First-principles data

| formula | space group | system | theory | remark | result |
|---|---|---|---|---|---|
| L21 Co$_2$TiGa | - | - | DFT-r2SCAN | - | density ρ 7.94 g/cm³; energy above the lowest-energy combination of other phases -77 meV per atom; cohesive energy per atom 4.75 eV atom⁻¹; electronic DOS g(E$_F$) 0.26 per eV per atom |
| ZnGeO$_3$ ilmenite | - | - | an optimally tuned hybrid (PBE-based, with a spin-orbit correction) | - | calculated difference between the minimum direct gap and the fundamental gap with the optimally tuned hybrid functional 0.18 eV |
| ScNbNi$_2$Sn$_2$ | R3m | (01-12) slab | r2SCAN+rVV10 | from the mean of two faces 0.8 eV apart; about 0.5 eV more on a face of like energy; a learned potential puts a cut that couldn't be used 0.22 J/m² lower | depth of the conduction band minimum below the vacuum level in semilocal DFT 3.43 eV; semilocal IP 3.97 eV |
| Mn$_{31}$WN$_{32}$ | I4/mmm | - | DFT-r2SCAN | - | calculated band-gap energy 0.00 eV |
| InAsO$_3$ | R3m | - | HSE06+D3 | - | calculated band-gap energy 4.54 eV |
| BN | F-43m | Ni atom occupying a B lattice site | the study of a defect (r2SCAN, against HSE06's band edges) | - | defect formation energy at mid-gap under the most favorable growth conditions 5.40 eV |
| Ti$_3$V$_3$Ge$_5$ | C2/m | - | DFT-r2SCAN | - | mean atomic volume 14.8 Å³ per atom |
| InSe$_3$ | P1 | neutral Se vacancy | r2SCAN+rVV10 | - | net moment change per monovacancy (ΔM$_{vac}$) 0.00 μ_B |